Computed values

Compound & Symmetry & System & Theory & Remark & Result \\
\hline
Cu4Al7NiO16 & C2221 & middle pair & DFT-r2SCAN & doubtful & density of states within about 0.4 eV of the Fermi level 0.211 states/eV per atom; spin polarisation near the Fermi level -95.99 %; net spin moment of the cell 6 μB; largest spin moment on one atom 0.792 μB \\
Ag2ZnSiO4 & Pc, monoclinic & Cr atom occupying a Si lattice site, substitution level 1/4 & DFT-r2SCAN & - & net spin moment of the cell 1.991 μB; largest spin moment on one atom 1.595 μB \\
MgCr5Te3Se5 & Cm, monoclinic & - & DFT-PBEsol & doubtful: the average over energy may be far from the value at the Fermi level itself, and can even change the other way & density of states within about 0.4 eV of the Fermi level 0.247 states/eV per atom \\
MgY2 & Cmcm, orthorhombic & - & MEAM (force field) & - & volume 28.9 Å³ per atom \\
CaMg5ZnCu & Imm2, orthorhombic & - & DFT-HSE06 & - & volume 22.6 Å³ per atom \\
ScGeTe3 & P21/m & sheet, 1 layer & r2SCAN+rVV10 & - & density of states within about 0.2 eV of the Fermi level 0.348 states/eV per atom \\
CaGeO3 perovskite & Pnma, orthorhombic & Pt atom occupying a Ca lattice site, substitution level 1/8 & DFT-HSE06 & - & lattice constant a 5.261 Å; lattice constant b 7.449 Å; lattice constant c 5.260 Å; mean distance from the doped site to its 8 nearest neighbours 2.484 Å; change in volume per atom -0.246 % \\
Hg5O4Br2 & Ibam, orthorhombic & neutral Hg monovacancy (site 2 of 3), 44 atoms per supercell, pure elements as reference & DFT-r2SCAN & doubtful: it includes the strain energy of another functional's geometry & defect formation energy 3.63 eV \\
Ta3W & R-3m & neutral Ta vacancy, 32-atom cell & DFT-r2SCAN & - & mean outward shift of the defect site's first shell of neighbours -0.111 Å; largest shift of a host atom 0.142 Å \\
Y3Au2Al3 & P-62m, hexagonal & - & DFT (LDA) & - & density of states within about 0.4 eV of the Fermi level 0.639 states/eV per atom \\
SrCaTe4 (1 0 0) surface & P4/nbm, tetragonal & 13.7 Å slab & DFT-HSE06 & - & electron affinity 3.58 eV \\
CsCoS2 & Immm, orthorhombic & Cl atom occupying a S lattice site (site 1 of 2), substitution level 1/16 & DFT-HSE06 & - & density of states within about 0.4 eV of the Fermi level 0.123 states/eV per atom; spin polarisation near the Fermi level 47.89 %; net spin moment of the cell 29 μB; largest spin moment on one atom 2.750 μB \\